Computed values

formula; case; functional; remark; result
splitting of surface-bound SiH3Cl into surface-bound SiH3 and Cl on the Co/Si-terminated (100) face of CoSi already carrying 13.7 adsorbed silicon atoms per square nanometer; surface cell area 1.17 nm²; rev-vdW-DF2; -; "Si-Cl separation at the saddle point for the dissociating bond 2.34 Å; magnitude of the TS imaginary frequency with the slab atoms held fixed 136 cm-1; net Bader charge on the adsorbate in the activated complex -0.21 e; zero-point energy contribution to the forward activation barrier -0.02 eV"
the reaction SiH3Cl* → SiH3* + Cl* on Si-terminated tetragonal MoSi2(112) precovered with 5.6 I per nm²; 1.24 nm² cell; rev-vdW-DF2; "the barrier may be too high, as the path starts above the reactants' lowest state; the surface itself rearranges; the layer rearranges into a higher form than its reference, and a lower one may exist; the search may have missed a lower arrangement of the layer"; "Si-Cl separation at the saddle point for the dissociating bond 2.42 Å; magnitude of the TS imaginary frequency with the slab atoms held fixed 218 cm-1; net Bader charge on the adsorbate in the activated complex -0.25 e; zero-point energy contribution to the forward activation barrier -0.02 eV"
the reaction SiHCl3* → SiHCl2* + Cl* on Si-terminated NiSi2(111) precovered with 1.7 PF3 per nm²; 1.15 nm² cell; rev-vdW-DF2; DFT didn't follow the whole path; "Si-Cl separation at the saddle point for the dissociating bond 2.12 Å; magnitude of the TS imaginary frequency with the slab atoms held fixed 121 cm-1; net Bader charge on the adsorbate in the activated complex -0.33 e; zero-point energy contribution to the forward activation barrier -0.02 eV"
reaction SiHCl3* → SiHCl2* + Cl* on Ni/Si-terminated NiSi(111) with 1.9 dmap (1-dimethylamino-2-propoxide) per nm² preadsorbed; 1.54 nm² cell, dmap: 1-dimethylamino-2-propoxide; rev-vdW-DF2; "the layer has a lower arrangement that the search missed; the saddle is mainly another motion than the bond's breaking"; "Si-Cl separation at the saddle point for the dissociating bond 2.06 Å; magnitude of the TS imaginary frequency with the slab atoms held fixed 91 cm-1; net Bader charge on the adsorbate in the activated complex -0.17 e; zero-point energy contribution to the forward activation barrier -0.04 eV"
the reaction SiCl3CH2CHCH2* → SiCl2CH2CHCH2* + Cl* on Co/Si-terminated CoSi2(110); -; rev-vdW-DF2; -; "Si-Cl separation at the saddle point for the dissociating bond 2.30 Å; magnitude of the TS imaginary frequency with the slab atoms held fixed 73 cm-1; net Bader charge on the adsorbate in the activated complex -1.41 e; zero-point energy contribution to the forward activation barrier -0.02 eV"
reaction SiH2Cl2* → SiH2Cl* + Cl* on Ru/Si-terminated CsCl-type RuSi(110) precovered with 14.4 Si per nm²; surface cell area 0.97 nm²; rev-vdW-DF2; -; "Si-Cl separation at the saddle point for the dissociating bond 2.32 Å; magnitude of the TS imaginary frequency with the slab atoms held fixed 123 cm-1; net Bader charge on the adsorbate in the activated complex -0.39 e; zero-point energy contribution to the forward activation barrier -0.03 eV"
the reaction SiH3Cl* → SiH3* + Cl* on Si-terminated Mo3Si(110) precovered with 8.9 Cl per nm²; 1.35 nm² cell; rev-vdW-DF2; "the saddle has no imaginary mode on a rigid slab; the layer rearranges into a higher form than its reference, and a lower one may exist; DFT didn't follow the whole path"; "Si-Cl separation at the saddle point for the dissociating bond 2.91 Å; net Bader charge on the adsorbate in the activated complex -0.49 e; zero-point energy contribution to the forward activation barrier 0.02 eV"